DFT results

[r²SCAN] monoclinic HgCdS2 in C2, #5, +1.2% equibiaxial strain in (010): lattice strain Δd/d_0 of the (010) planes = -0.940 %
[r²SCAN] orthorhombic InSb in Cmcm, #63, +3.6% equibiaxial strain in (010): lattice strain Δd/d_0 of the (010) planes = -1.867 %
[HSE06] monoclinic wolframite-type CuWO4 in P2/c, +1% biaxial strain in the (010) plane (remark: not the ground state; doubtful: two programs disagree under PBEsol): lattice strain Δd/d_0 of the (010) planes = -0.771 %
[HSE06] monoclinic Ga2CuLiSe2S2 in C2, #5, +2.4% equibiaxial strain in (010): lattice strain Δd/d_0 of the (010) planes = -2.770 %